Simulation summary

At the HSE06 on r2SCAN geometries level, an In atom (bonded to 5 O; 2.80 Å from the defect) at an O vacancy holding two H (charge +2; as one H on metal and a hydroxyl; the missing O was bonded to 1 In and 2 Ga; nearest metals Ga at 1.9 Å, Ga at 2.1 Å, In at 2.3 Å, Zn at 2.9 Å and Zn at 3.1 Å) in amorphous InGaZnO4 (remark: such values missed their lab check, which had only other elements; a learned potential made the glass; includes a lasting rearrangement of the glass) shows a ¹¹⁵In nuclear quadrupole coupling constant (C_Q) of -271 MHz.